Calculated properties

| compound | space group | case | theory | remark | defect formation energy [eV] |
|---|---|---|---|---|---|
| Sc3Cu4Si2 | P-62m | neutral Si vacancy, 27-atom host supercell, chemical potentials taken from the elemental phases | rev-vdW-DF2 | doubtful: it includes the strain energy of another functional's geometry | 2.4 |
| Ta3NbC2N2 | P-6m2 | neutral Nb vacancy, 32-atom cell, from the pure elements | PBEsol | - | 5.0 |
| Y3Sc2In2N7 | R3m | neutral In-on-Sc antisite (site 1 of 2), 42-atom cell, from the pure elements | PBEsol | - | 4.3 |
| Ti2MnFeRh2Al2 | P-4m2 | neutral Al vacancy, 32-atom cell, from the pure elements | PBEsol | - | 4.3 |
| BaMg4Ge3 | P4/mmm | neutral Mg antisite on the Ge site (8-fold site), 32-atom host supercell, chemical potentials taken from the elemental phases | HSE06 | doubtful: it includes the strain energy of another functional's geometry | 2.5 |
| Zr3Ti2Pt3 | P63/mcm | neutral Pt vacancy, 32-atom host supercell, chemical potentials taken from the elemental phases | r2SCAN+D3(BJ)-ATM | - | 4.5 |
| In5AlP6 | C2 | neutral P interstitial, 36-atom host supercell, chemical potentials taken from the elemental phases | PBEsol | doubtful: it relaxed to a cell whose proportions differ from the given one's by over 8% | 2.8 |
| LaRu2In2B | P4/mmm | neutral La vacancy, 24-atom cell, from the pure elements | r2SCAN+D3(BJ)+SOC | doubtful: it includes the strain energy of another functional's geometry | 3.6 |